## Nd2ThAs3 (Immm)
r²SCAN+rVV10 results
remark: 4f moments left out
net moment: 0.0 μB/atom

## vulcanite cupric telluride
r²SCAN+rVV10 results
net moment: 0.0 μB/atom

## RbSnSb (P63mc)
r²SCAN+rVV10 results
net moment: 0.0 μB/atom

## Y2Th4SnSe12 (C2/m)
r2SCAN meta-GGA results
net moment: 0.0 μB/atom